DFT results

## RuO₄* on rutile TiO₂(110) chlorinated with 2.6 on-top and 2.6 bridging Cl per nm², coverage 0.87 per nm², intact
r²SCAN+rVV10 results
shortest bond from adsorbate O to surface Ti: 2.28 Å
largest change in Ru-O bond length on adsorption: 0.024 Å

## CH₃CH(CH₃)O adsorbate on a Si/Ti-terminated (131) slab of C54-type TiSi₂ (bulk axes a < b < c)
rev-vdW-DF2 results
shortest bond from adsorbate O to surface Ti: 1.78 Å
C-C bond length within the adsorbate: 1.52 Å
C-O bond length within the adsorbate: 1.42 Å